When BaCrO4 (space group Cmcm) is calculated with r2SCAN, the density-of-states mass of conduction electrons is 1.6 m0, the 300 K effective density of conduction-band states N_C is 5.2e+19 cm^-3, the energy of the next conduction band above the lowest one is 0.29 eV, the m_h* is 5.4 m0, the density of states effective mass of holes is 8.9 m0 and the valence band effective density of states N_v at room temperature is 6.6e+20 cm^-3.

When Sr3MgTa2O9 (space group P-3m1) is calculated with r2SCAN, the density-of-states mass of conduction electrons is 0.75 m0, the 300 K effective density of conduction-band states N_C is 1.6e+19 cm^-3, the energy of the next conduction band above the lowest one is 0.12 eV, the m_h* is 1.9 m0, the density of states effective mass of holes is 5.1 m0 and the valence band effective density of states N_v at room temperature is 2.9e+20 cm^-3.

We ran r2SCAN on Ca6GeO8 (space group #225) and found that its density-of-states mass of conduction electrons is 0.43 m0, its 300 K effective density of conduction-band states N_C is 7e+18 cm^-3, its energy of the next conduction band above the lowest one is 1.65 eV, its m_h* is 2.0 m0, its density of states effective mass of holes is 7.8 m0 and its valence band effective density of states N_v at room temperature is 5.5e+20 cm^-3.

When La3Ti2TaO11 (space group #26) is calculated with r2SCAN, the density-of-states mass of conduction electrons is 2.4 m0, the 300 K effective density of conduction-band states N_C is 9.1e+19 cm^-3, the energy of the next conduction band above the lowest one is 0.03 eV, the m_h* is 4.5 m0, the density of states effective mass of holes is 9.8 m0 and the valence band effective density of states N_v at room temperature is 7.7e+20 cm^-3.

We ran r2SCAN on Ca3MgO4 (space group Pmmm) and found that its density-of-states mass of conduction electrons is 0.70 m0, its 300 K effective density of conduction-band states N_C is 1.5e+19 cm^-3, its energy of the next conduction band above the lowest one is 0.25 eV, its m_h* is 1.5 m0, its density of states effective mass of holes is 3.1 m0 and its valence band effective density of states N_v at room temperature is 1.4e+20 cm^-3.

When C13H15Cl2NO (space group P21) is calculated with r²SCAN+rVV10, the density-of-states mass of conduction electrons is 8.6 m0, the 300 K effective density of conduction-band states N_C is 6.3e+20 cm^-3, the energy of the next conduction band above the lowest one is 0.00 eV, the m_h* is 3.7 m0, the density of states effective mass of holes is 8.6 m0 and the valence band effective density of states N_v at room temperature is 6.3e+20 cm^-3.

When LaY2In3Te6 (space group #12) is calculated with r²SCAN+rVV10, the density-of-states mass of conduction electrons is 1.9 m0, the 300 K effective density of conduction-band states N_C is 6.3e+19 cm^-3, the energy of the next conduction band above the lowest one is 0.09 eV, the m_h* is 0.19 m0, the density of states effective mass of holes is 0.18 m0 and the valence band effective density of states N_v at room temperature is 1.9e+18 cm^-3.

When GaMoO3 (space group C2/c) is calculated with r²SCAN+U, the density-of-states mass of conduction electrons is 0.44 m0, the 300 K effective density of conduction-band states N_C is 7.2e+18 cm^-3, the energy distance to the next-lowest conduction band with the same spin orientation is 0.92 eV, the m_h* is 8.6 m0, the density of states effective mass of holes is 8.6 m0 and the valence band effective density of states N_v at room temperature is 6.3e+20 cm^-3.